Simulation summary

| Formula | System | Theory | Remark | Energy of the activated complex relative to the reactant in the gas phase [eV] |
|---|---|---|---|---|
| bond scission of adsorbed SiH3F that gives SiH3* and F* on ruthenium (0001) | - | RPBE//rev-vdW-DF2 | it probably has a faster way to split; only an estimate, as no saddle converged; a reactant or product has no intact minimum | -0.52 |
| decomposition of adsorbed SiH3Cl to adsorbed SiH3 and adsorbed Cl on silicon-terminated tetragonal MoSi2(112) with 16.9 extra silicon atoms preadsorbed per square nanometer | 1.24 nm² of surface per periodic cell | RPBE//rev-vdW-DF2 | the layer has a lower arrangement that the search missed; the surface itself rearranges; counts from the reactant's rearranged layer | 0.96 |
| bond scission of adsorbed SiH2I2 that gives SiHI2* and H* on copper (111) | - | RPBE//rev-vdW-DF2 | the barrier may be far too high, as the path may not begin at the reactant's lowest pose; it probably has a faster way to split; only an estimate, as no saddle converged; a reactant or product has no intact minimum | 0.00 |
| the reaction SiH4* → SiH3* + H* on Rh(111) precovered with 1.9 acac per nm² | 1.57 nm² cell, acac: acetylacetonate | r²SCAN+rVV10//rev-vdW-DF2 | the same calculation in rev-vdW-DF2 missed its lab check on clean surfaces' barriers; any barrier to entering the layer is left out; the saddle is mainly another motion than the bond's breaking; the slab's lower magnetic state isn't used; the top lies below the separated reactants or products | -0.51 |
| elementary step C2H2* → CHC* + H* at the Hf/N-terminated (100) surface of HfN | - | r²SCAN+rVV10//rev-vdW-DF2 | the same calculation in rev-vdW-DF2 missed its lab check | -1.29 |
| bond scission of adsorbed AlHI2 that gives AlHI* and I* on molybdenum (110) | - | RPBE//rev-vdW-DF2 | - | -2.70 |
| reaction [CH3][N]1[SiH]2[N]([CH3])[C]12[CH3]* → cyclo[C(CH3)N(CH3)SiHN(CH3)]* on Ir(111) | - | optB88-vdW//rev-vdW-DF2 | the same calculation in rev-vdW-DF2 missed its lab check; it probably has a faster way to split; further bonds break past the saddle | -3.53 |
| splitting of surface-bound SiI3OC(CH3)(CHC(CH3)(O)) into surface-bound acac and SiI3 fragments on the NiSi2(111) slab terminated by silicon | acac: acetylacetonate | optB88-vdW//rev-vdW-DF2 | the same calculation in rev-vdW-DF2 missed its lab check; only an estimate, as no saddle converged | -1.48 |
| the reaction Ni(PF3)4* → Ni(PF3)3* + PF3* on Al/Ni-terminated NiAl(110) | - | RPBE//rev-vdW-DF2 | - | 1.66 |
| reaction Al(acac)Cl2* → AlCl2* + acac* on Al-terminated θ-CuAl2(001) | acac: acetylacetonate | r²SCAN+rVV10//rev-vdW-DF2 | the same calculation in rev-vdW-DF2 missed its lab check; DFT didn't follow the whole path | -1.05 |
| F atom transfer from adsorbed PF3 to the Al-terminated RuAl(100) surface, leaving PF2* | - | rev-vdW-DF2 | this method missed its lab check; the saddle has no imaginary mode on a rigid slab | -1.80 |
| the reaction C6H6* → cyclo[CCHCHCHCHCH]* + H* on Ru/Si-terminated CsCl-type RuSi(110) | - | RPBE//rev-vdW-DF2 | the barrier may be too low, as DFT didn't follow the whole path | 1.57 |
| Cl atom transfer from adsorbed SiCl3OH to the Si-terminated Mo3Si(110) surface, leaving SiCl2OH* | - | RPBE//rev-vdW-DF2 | DFT didn't follow the whole path | 0.70 |
| the reaction SiH2I2* → SiH2I* + I* on Si-terminated NbSi2(10-12) | - | RPBE//rev-vdW-DF2 | it probably has a faster way to split | -0.30 |
| surface reaction TiBr4(ad) → TiBr3(ad) + Br(ad) on the Si termination of C54-TiSi2(111) in the presence of 17.6 preadsorbed Ti atoms per nm² | 1.36 nm² of surface per periodic cell | r²SCAN+rVV10//rev-vdW-DF2 | the same calculation in rev-vdW-DF2 missed its lab check on clean surfaces' barriers; may include the slab's own magnetism | -6.13 |
| loss of one I atom from adsorbed SiCl2I2 to the surface, forming SiCl2I* and I*, on Si-terminated WSi2(112) in the tetragonal phase | - | r²SCAN+rVV10//rev-vdW-DF2 | the same calculation in rev-vdW-DF2 missed its lab check | -1.60 |